First-principles data

Within RPBE + Boltzmann transport, MoPt2-type Pt2W (remark: the same calculation in r2SCAN missed its lab check) is found to have a ρ_ph along the a axis at 673 K of 22.3 μΩ cm, an electron-phonon resistivity at 673 K along [010] of 47.0 μΩ cm, a ρ_ph along the c axis at 673 K of 87.9 μΩ cm and an orientationally averaged phonon-limited resistivity at 673 K of 38.7 μΩ cm.